Computed values

| Formula | Symmetry | Case | lab value | Method | Remark | Result |
|---|---|---|---|---|---|---|
| strontium lead sulfide SrPb3S4 | R-3m | - | - | HSE06 | - | calculated smallest valence-to-conduction band gap at the same k-point 1.467 eV |
| strontium lanthanum silver fluoride Sr2LaAgF8 | I4/mmm | - | - | r²SCAN | - | static ε_r 7.9 |
| manganese aluminum silicide MnAlSi | I4/mmm | on the lattice of MnGaSi | - | r²SCAN | - | density of states within about 0.2 eV of the Fermi energy 0.501 states/eV per atom |
| Ca2N2F | C2/c | -1% biaxial strain in the (001) plane | - | PET-OMat-S (machine-learned potential) | - | volume 14.9 Å^3/atom |
| strontium nickel silicide SrNiSi | P4/nmm | - | - | HSE06 | - | formation enthalpy -0.47 eV atom⁻¹ |
| VW2CN2 | C2 | - | - | r²SCAN | - | volume 9.7 Å^3/atom |
| nickel oxide NiO | Cmcm | - | - | MACE-MPA-0 (machine-learned potential) | - | highest phonon frequency at q = 0 for the cell used in the calculation 545.6 cm-1 |
| gold fluoride AuF2 | Cmce | -1% uniaxial strain along [001] | - | HSE06+D3(BJ) | - | calculated band gap E_g 0.00 eV |
| TaWGeSi3 | P4mm | - | - | PET-OMAD-S (machine-learned potential) | - | second-order elastic constant C44 153.3 GPa; Hill-averaged Poisson ratio 0.206; longitudinal sound velocity v_l (polycrystalline) 6.050 km s⁻¹; polycrystalline transverse sound velocity 3.679 km s⁻¹; Debye temperature from elastic wave velocities 499.1 K |
| NbRu2RhAl2 intermetallic | P4mm | - | - | WC | - | volume 14.2 Å^3/atom |
| BaCa2SiO5 | P-42m | - | - | r²SCAN+D4 | doubtful | direction-averaged hole mass m_h (harmonic mean) 0.891 mₑ |
| Ti3RhNi2 intermetallic | P4/mmm | - | - | AM05 | - | calculated band gap E_g 0.00 eV |
| MgSiO3 post-perovskite | - | -2% uniaxial strain along [010] | unstrained MgSiO3 (enstatite, Pbca): band gap = 8.8 eV (300 K, normal-incidence specular reflectance) | RS-DDH | - | calculated smallest valence-to-conduction band gap at the same k-point 8.462 eV |
| beryllium zinc telluride BeZnTe2 | R3m | +2.4% biaxial strain in the (0001) plane, other dimensions held | - | TASK | - | calculated smallest valence-to-conduction band gap at the same k-point 3.083 eV |
| Ge5SnS5Te | P3m1 | -3.6% biaxial strain in the (0001) plane | - | LDA | doubtful | E_strained − E_unstrained 8.652 meV atom⁻¹ |
| lanthanum indium copper oxide La3InCu4O8 | R-3m | - | - | PBEsol | - | formation enthalpy -2.02 eV atom⁻¹ |
| Al3NP2 | C222 | - | - | HSE06 | - | volume 16.4 Å^3/atom |
| scandium aluminum nitride Sc2AlN3 | C2/m | on the lattice of Sc2GaN3 | - | r²SCAN | - | mean nearest-neighbour (NN) spacing 2.137 Å; Al-site bond length averaged over the 6 nearest neighbours 2.153 Å |
| NiBiIn4 intermetallic | P4/mmm | - | - | r²SCAN | without LO-TO splitting | ω_max(Γ) 175 cm-1 |
| Hf5Ta3V4 | I4mm | - | - | r²SCAN | - | mass density 12.47 g/cm^3; mean nearest-neighbour (NN) spacing 2.783 Å; cell parameter a 4.563 Å; c-axis length 20.97 Å; avg. distance from Ta to its 14 NNs 3.140 Å; avg. distance from Hf to its 14 NNs 3.109 Å |
| CoPtFe intermetallic | Imm2 | - | - | PBEsol | - | mass density 13.78 g/cm^3; mean nearest-neighbour (NN) spacing 2.552 Å; cell parameter a 2.633 Å; lattice parameter b 3.569 Å; c-axis length 7.949 Å; Fe-site bond length averaged over the 12 nearest neighbours 2.599 Å |
| MoPtSe4 | P-6m2 | - | - | r²SCAN+rVV10 | - | formation enthalpy -0.31 eV atom⁻¹ |
| MnGa12 intermetallic | Im-3 | - | - | SevenNet-l3i5 (machine-learned potential) | - | lowest optical-branch frequency at the BZ center (negative for an imaginary mode) 47.10 cm-1 |
| Hg2ZnSeTe2 | Imm2 | -1.2% uniaxial strain along [100] | - | LDA | - | E_strained − E_unstrained 0.690 meV atom⁻¹; longitudinal stress in uniaxial tension (+) or compression (−) -0.600 GPa |